Ni$_3$Pt in I4/mmm / r2SCAN / spectral reflectance R(λ) at 450 nm: 70 % / spectral reflectance R(λ) at 550 nm: 69 % / spectral reflectance R(λ) at 633 nm: 69 % / spectral reflectance R(λ) at 650 nm: 70 %
NaCdBi in P63mc / r2SCAN+rVV10 / spectral reflectance R(λ) at 450 nm: 56 % / spectral reflectance R(λ) at 550 nm: 50 % / spectral reflectance R(λ) at 633 nm: 49 % / spectral reflectance R(λ) at 650 nm: 49 %